DFT results

1. Si(100)-(2×1), with one Cl on each dimer atom, etch step (*Ge)SiCl3 + *Ge-Cl → *Ge-*Ge + SiCl4(g) (SiCl4 leaving, with a neighbour's Cl; once the site has reacted with 2 Cl2; Ge in place of three of the site's Si neighbours), 1.18 nm² cell: RPBE//r2SCAN+rVV10 (remark: r2SCAN+rVV10 missed its lab check on barriers; includes the strain of a crowded layer; other bonds change too) reverse activation barrier relative to the adsorbed products 2.84 eV